Computed values

According to DFT-LDA, the (11-20) surface of NaYO2 (R-3m) (5.1 Å film) (remark: doubtful: it includes the strain energy of another functional's geometry) has a γ$_{surf}$ of 1.76 J m-2.

According to GGA-PBE, the (100) Al1 As3 Ga1 In1 surface (Imm2, no. 44) (thickness t = 6.2 Å) has a γ$_{surf}$ of 0.60 J m-2.

According to MEAM (force field), the (110) Co1 Mn1 surface (Pm-3m, no. 221) (thickness t = 4.0 Å) has a γ$_{surf}$ of 1.65 J m-2.

At the PBE+D3(BJ) level, the (0001) Ga1 In1 O3 surface (R-3, no. 148) (thickness t = 9.4 Å) shows a γ$_{surf}$ of 1.36 J m-2.

According to optB88-vdW, the (10-10) Co1 Ni1 surface (R-3m, no. 166) (thickness t = 4.9 Å) has a γ$_{surf}$ of 2.91 J m-2.

At the SevenNet-l3i5 (machine-learned potential) level, the (010) surface of Ge2N2O (Cmc21) (8.8 Å film) shows a γ$_{surf}$ of 1.58 J m-2.

At the GGA-PBE level, the (11-20) surface of Zr3NbC4 (R-3m) (6.6 Å film) shows a γ$_{surf}$ of 3.05 J m-2.

At the GGA-PBEsol level, the (0001) surface of corundum V2O3 (R-3c) (4.7 Å film) shows a γ$_{surf}$ of 1.88 J m-2.

At the r2SCAN meta-GGA level, the (110) surface of EuO (Fm-3m) (5.3 Å film) (remark: doubtful: it includes the strain energy of another functional's geometry) shows a γ$_{surf}$ of 1.28 J m-2.

At the Stillinger-Weber (force field) level, the (100) Cd3 S1 Se2 surface (I-4m2, no. 119) (thickness t = 8.6 Å) shows a γ$_{surf}$ of 0.82 J m-2.

According to PET-MAD-S 1.6 (machine-learned potential), the (110) Be1 O2 Zn1 surface (I-42d, no. 122) (thickness t = 7.5 Å) has a γ$_{surf}$ of 1.29 J m-2.

At the LDA (VWN) level, the (111) CaF2-type cobalt disilicide surface (thickness t = 15.5 Å) (remark: doubtful: it includes the strain energy of another functional's geometry) shows a γ$_{surf}$ of 1.77 J m-2.

According to SCAN, the (11-20) Mg4 Se3 Te1 surface (R3m, no. 160) (thickness t = 8.7 Å) (remark: doubtful: it includes the strain energy of another functional's geometry) has a γ$_{surf}$ of 0.46 J m-2.

At the r2SCAN+D3(BJ) level, the (11-20) surface of In2PAs (R3m) (8.6 Å film) (remark: doubtful: it includes the strain energy of another functional's geometry) shows a γ$_{surf}$ of 0.73 J m-2.

At the PBE+D4 level, the (101) Au1 Na2 surface (I4/mcm, no. 140) (thickness t = 8.8 Å) (remark: doubtful: it includes the strain energy of another functional's geometry) shows a γ$_{surf}$ of 0.43 J m-2.

At the MEAM (force field) level, the (0001) dhcp cobalt surface (thickness t = 6.0 Å) shows a γ$_{surf}$ of 2.10 J m-2. Measurements on Co (Fm-3m) find a mean surface energy of 2.282 J/m² (high temperature, near melting point).

At the GGA-PBE level, the (001) scheelite-type calcium tungsten oxide surface (thickness t = 5.8 Å) shows a γ$_{surf}$ of 0.38 J m-2.

According to GGA-PBEsol, the (110) surface of Ta2NbRu3 (P4/mmm) (4.3 Å film) has a γ$_{surf}$ of 2.57 J m-2.

At the SevenNet-0 (machine-learned potential) level, the (10-10) Li1 Pt2 Sn1 surface (P6$_{3}$/mmc, no. 194) (thickness t = 3.9 Å) shows a γ$_{surf}$ of 1.16 J m-2.

According to GGA-PBEsol, the (11-20) rhombohedral sodium niobium oxide surface (R3c, no. 161) (thickness t = 8.2 Å) has a γ$_{surf}$ of 1.03 J m-2.

According to DFT-LDA, the (110) Li1 Na1 Se1 surface (F-43m, no. 216) (thickness t = 9.2 Å) (remark: doubtful: it includes the strain energy of another functional's geometry) has a γ$_{surf}$ of 0.43 J m-2.

At the PET-MAD-S 1.6 (machine-learned potential) level, the (11-20) Bi1 Sb1 Te1 surface (P3m1, no. 156) (thickness t = 6.6 Å) shows a γ$_{surf}$ of 0.32 J m-2.

At the r2SCAN meta-GGA level, the (100) Al1 In2 P2 Sb1 surface (I4mm, no. 107) (thickness t = 3.7 Å) shows a γ$_{surf}$ of 0.33 J m-2.

At the r2SCAN meta-GGA level, the (110) rocksalt rubidium bromide surface (thickness t = 9.7 Å) (remark: doubtful: it includes the strain energy of another functional's geometry) shows a γ$_{surf}$ of 0.23 J m-2.